Calculated properties

Crystal, Symmetry, Method, Density [g/cm3], Mean NN distance [Å], Unit-cell parameter a [Å], c [Å], Average distance from the Mg site to its 12 nearest neighbors [Å]
rhombohedral TiMg, R-3m, PBEsol, 3.228, 2.884, 2.884, 15.46, 2.976